Compound & Space group & Functional & Remark & Result & measured \\
\hline
Cs$_{2}$CoO$_{3}$ & Cmce & DFT (r2SCAN) & - & bulk modulus 31 GPa & - \\
LiAlH4 & Pnc2 & DFT (r2SCAN) & - & formation energy -0.22 eV/atom & LiAlH4 (P21/c): formation enthalpy -116.3 kJ/mol (298.15 K) \\
LiCaNdF$_{6}$ & P3 & r²SCAN0 & - & density 4.75 g/cm³; energy above competing phases 39 meV/atom & - \\
ErCrCoSi$_{2}$ & Cmme & PBEsol+DMFT at 600 K with a fixed double counting & 4f levels left out & magnetic ions' share of the states at the poorer edge of the gap by DMFT, taken as 0 if there is no gap or a wide band sets it 0.00 % & - \\
yttrium(III) phosphate & P$\bar{6}$2m & DFT (r2SCAN) & - & formation energy -2.89 eV/atom & - \\
CuCoVO$_{4}$ & Cmcm & r²SCAN+U+rVV10 & - & density 5.15 g/cm³; energy above competing phases 4 meV/atom & - \\
Bi4TeS5 & P21/m & r²SCAN+rVV10 & - & density 6.98 g/cm³; energy above competing phases 29 meV/atom; cohesive energy 3.20 eV/atom & - \\
Li$_{4}$Mn$_{3}$Cr(PO$_{4}$)$_{4}$ & Pm & hybrid DFT (HSE06) & - & calculated band gap 3.75 eV & - \\
VRh2Be & Fm-3m & DFT-PBEsol & - & formation energy -0.48 eV/atom & - \\
PAt$_{3}$O$_{4}$ & P2/c & r²SCAN+rVV10 & - & volume 24.0 Å³/atom & - \\
CaCuSnS$_{2}$ & P2$_{1}$/m & DFT (r2SCAN) & - & formation energy -1.10 eV/atom & - \\
ScMoO$_{4}$F & P4/nmm & hybrid DFT (HSE06) & - & volume 14.8 Å³/atom & - \\
Bi$_{2}$Fe$_{2}$O$_{5}$ & P$\bar{3}$ & r²SCAN+U+rVV10 & - & density 8.28 g/cm³; energy above competing phases 78 meV/atom; states at Fermi level 0.05 per eV per atom & - \\
Cr$_{4}$Si$_{3}$ & P$\bar{3}$1m & DFT (r2SCAN) & - & density 5.64 g/cm³; energy above competing phases 103 meV/atom; cohesive energy 4.11 eV/atom; states at Fermi level 0.50 per eV per atom & - \\
keutschite (AgCu$_{2}$AsS$_{4}$) & - & r²SCAN+rVV10 & - & volume 19.2 Å³/atom & - \\
Ca$_{3}$Fe$_{4}$Ru$_{2}$Si$_{6}$ & C2/m & DFT (r2SCAN) & - & density 4.83 g/cm³; cohesive energy 4.83 eV/atom; states at Fermi level 0.515 per eV per atom & - \\